- SrAg2S2 (P-3m1): HLE17 effective mass of electrons 0.25 m_e
- Cs4CdFeF8 (Cmmm): r2SCAN effective mass of electrons 0.55 m_e
- YAgS2 (P-421m): optB86b-vdW effective mass of electrons 0.42 m_e
- WSSe (No. 6), atomically thin sheet, thickness 1 layer: r2SCAN+D3(BJ) effective mass of electrons 0.35 m_e
- MgGeO3 (P21/m): mTASK effective mass of electrons 0.47 m_e
- MnBa2B2O6 (No. 12): r2SCAN (remark: not the ground state; doubtful: two programs disagree under PBEsol) effective mass of electrons 1.48 m_e
- Sc2CF2 (No. 166): vdW-DF2 effective mass of electrons 0.72 m_e
- thallium lead iodide (Tl2PbI4) (No. 12): r2SCAN effective mass of electrons 0.39 m_e